r2SCAN-D4/SMD//B3LYP-D4 run on conversion of H₂O and GeF(GeH₃)₃ to GeH₄ and GeF(OH)(GeH₃)₂ in an aqueous medium, undissociated molecules at 1 mol/L in pure water, no explicit solvent (remark: checked against only a few measurements) finished: ΔrG(25 °C) = -12.2 kJ mol⁻¹
LC-ωPBE-D3(BJ)/SMD//B3LYP-D4 run on the aqueous reaction HF + Si(OH)3(OGe(OH)3) → SiF(OH)3 + Ge(OH)4, undissociated molecules at 1 mol/L in pure water, no explicit solvent (remark: checked against only a few measurements; the continuum hydrates HF too weakly) finished: ΔrG(25 °C) = -36.3 kJ mol⁻¹
ωB97M-V/C-PCM//B3LYP-D4 run on conversion of SiF(OSiH₃)₃ and H₂O to SiH₃(OH) and SiF(OH)(OSiH₃)₂ in an aqueous medium, undissociated molecules at 1 mol/L in pure water, no explicit solvent (remark: checked against only a few measurements) finished: ΔrG(25 °C) = 6.1 kJ mol⁻¹
DLPNO-CCSD(T)/CBS//B3LYP-D4 plus ωB97M-V/SMD solvation run on conversion of SiF₂(SiH₃)₂ and H₂O to SiF₂(OH)(SiH₃) and SiH₄ in an aqueous medium, undissociated molecules at 1 mol/L in pure water, no explicit solvent (remark: checked against only a few measurements) finished: ΔrG(25 °C) = -129.5 kJ mol⁻¹